transition-state theory on rev-vdW-DF2//r²SCAN+rVV10 (no better than guessing on published processes) predicts that the initial uptake of bis(cyclopentadienyl)cobalt after the inhibitor bis(dimethylamino)dimethylsilane (100 Pa; a full layer wherever it stays) on clean Cu(111) compared with amorphous SiO2 with an OH density of 4.1 nm⁻² (precursor at 10 Pa) (remark: this method missed its lab check on sticking probabilities; first steps on ideal surfaces, not a film's selectivity; one patch of a glass that a learned potential made; the slab has a lower form; this approach missed its lab check on selectivity; uptake on Cu(111) may be too high; uptake on SiO2 may be too high) has a log10 of the Cu(111)/SiO2 uptake rate ratio at 150 °C of 24.6 and a log10 of the Cu(111)/SiO2 uptake rate ratio at 250 °C of 19.8.